With r²SCAN+rVV10, we obtain for TaBa₂As₃ (space group Cmce) an electrons per atom (filled shells, Ba 5p) of 6.0, a band centre from the valence band top (filled shells, Ba 5p) of -13.44 eV, an electrons per atom (filled shells, Ta 5d) of 3.9, an electrons per atom (filled shells, As 4s) of 1.7, a band centre from the valence band top (filled shells, As 4s) of -10.08 eV and an electrons per atom (filled shells, As 4p) of 4.3.
With r2SCAN, we obtain for RuCaPF (space group P4/nmm) an electrons per atom (filled shells, Ru 4d) of 7.6, a band centre from the Fermi level (filled shells, Ru 4d) of -2.76 eV, an electrons per atom (filled shells, P 3p) of 3.7, a band centre from the Fermi level (filled shells, P 3p) of -4.12 eV, an electrons per atom (filled shells, F 2p) of 5.8 and a band centre from the Fermi level (filled shells, F 2p) of -6.85 eV.
With r2SCAN, we obtain for Ga₇Co₅La (space group Imm2) an electrons per atom (filled shells, Ga 4s) of 1.1, a band centre from the Fermi level (filled shells, Ga 4s) of -6.90 eV, an electrons per atom (filled shells, Ga 4p) of 2.3 and a band centre from the Fermi level (filled shells, Ga 4p) of -4.15 eV.
With r2SCAN, we obtain for ZnAgMg₂Ba (space group I4mm) an electrons per atom (filled shells, Ba 5p) of 6.0, a band centre from the Fermi level (filled shells, Ba 5p) of -13.91 eV, an electrons per atom (filled shells, Ag 4d) of 9.9, a band centre from the Fermi level (filled shells, Ag 4d) of -5.17 eV, an electrons per atom (filled shells, Zn 3d) of 10 and a band centre from the Fermi level (filled shells, Zn 3d) of -7.35 eV.
Calculations on Na2UW2O10 (space group P-1) with r2SCAN yield an electrons per atom (filled shells, O 2p) of 4.7 and a band centre from the valence band top (filled shells, O 2p) of -2.29 eV.
Calculations on IrRuSr₂O₆ (space group R-3) with r2SCAN yield an electrons per atom (filled shells, Ru 4d) of 5.8, a band centre from the valence band top (filled shells, Ru 4d) of -4.55 eV, an electrons per atom (filled shells, Ir 5d) of 6.8, a band centre from the valence band top (filled shells, Ir 5d) of -3.42 eV, an electrons per atom (filled shells, O 2p) of 5.0 and a band centre from the valence band top (filled shells, O 2p) of -4.28 eV.
Calculations on C₁₅H₁₄F₃N₃O₃ (space group P-1) with r²SCAN+rVV10 yield an electrons per atom (filled shells, C 2p) of 2.6, a band centre from the valence band top (filled shells, C 2p) of -5.19 eV, an electrons per atom (filled shells, H 1s) of 0.7, a band centre from the valence band top (filled shells, H 1s) of -5.58 eV, an electrons per atom (filled shells, O 2p) of 4.4 and a band centre from the valence band top (filled shells, O 2p) of -4.32 eV.
Calculations on Ti₄La₂LiNaO₁₂ (space group P1) with r2SCAN yield an electrons per atom (filled shells, O 2p) of 4.9 and a band centre from the valence band top (filled shells, O 2p) of -2.24 eV.
Calculations on PtNiFe (space group C2) with r2SCAN yield an electrons per atom (filled shells, Fe 3d) of 6.5, a band centre from the Fermi level (filled shells, Fe 3d) of -3.46 eV, an electrons per atom (filled shells, Ni 3d) of 8.8, a band centre from the Fermi level (filled shells, Ni 3d) of -1.98 eV, an electrons per atom (filled shells, Pt 5d) of 9.1 and a band centre from the Fermi level (filled shells, Pt 5d) of -3.91 eV.
Calculations on Zn₃Sr₂Ba₂ (space group R-3m) with r2SCAN yield an electrons per atom (filled shells, Ba 5p) of 6.0, a band centre from the Fermi level (filled shells, Ba 5p) of -14.37 eV, an electrons per atom (filled shells, Zn 3d) of 10 and a band centre from the Fermi level (filled shells, Zn 3d) of -7.18 eV.
Calculations on Al₃In₄MgBa₂ (space group P-4m2) with r2SCAN yield an electrons per atom (filled shells, Ba 5p) of 6.0, a band centre from the Fermi level (filled shells, Ba 5p) of -13.86 eV, an electrons per atom (filled shells, In 5s) of 1.2, a band centre from the Fermi level (filled shells, In 5s) of -5.78 eV, an electrons per atom (filled shells, In 5p) of 2.6 and a band centre from the Fermi level (filled shells, In 5p) of -2.49 eV.
Calculations on Rh₂Y₇S₂ (space group Imm2) with r2SCAN yield an electrons per atom (filled shells, Y 4d) of 2.0, a band centre from the Fermi level (filled shells, Y 4d) of -1.93 eV, an electrons per atom (filled shells, Rh 4d) of 8.4, a band centre from the Fermi level (filled shells, Rh 4d) of -2.64 eV, an electrons per atom (filled shells, S 3p) of 4.7 and a band centre from the Fermi level (filled shells, S 3p) of -4.89 eV.
With r2SCAN, we obtain for černýite (copper cadmium tin sulphide) an electrons per atom (filled shells, Cu 3d) of 9.8, a band centre from the valence band top (filled shells, Cu 3d) of -1.77 eV, an electrons per atom (filled shells, Cd 4d) of 10, a band centre from the valence band top (filled shells, Cd 4d) of -8.96 eV, an electrons per atom (filled shells, Sn 5s) of 1.2 and a band centre from the valence band top (filled shells, Sn 5s) of -9.16 eV.
Calculations on monoclinic double perovskite strontium gadolinium tantalate with r2SCAN yield an electrons per atom (filled shells, O 2p) of 5.0 and a band centre from the valence band top (filled shells, O 2p) of -1.73 eV.
With r2SCAN, we obtain for Ni₄GdP₂ (space group P4₂/mnm) an electrons per atom (filled shells, Gd 5d) of 2.6, an electrons per atom (filled shells, Gd 4f) of 7.1, a band centre from the Fermi level (filled shells, Gd 4f) of -4.74 eV, an electrons per atom (filled shells, Ni 3d) of 8.8, a band centre from the Fermi level (filled shells, Ni 3d) of -2.12 eV and an electrons per atom (filled shells, P 3p) of 3.8.
With r2SCAN, we obtain for B2 ZnY (space group Pm-3m) an electrons per atom (filled shells, Y 4d) of 2.5, a band centre from the Fermi level (filled shells, Y 4d) of -1.74 eV, an electrons per atom (filled shells, Zn 3d) of 9.9 and a band centre from the Fermi level (filled shells, Zn 3d) of -7.18 eV.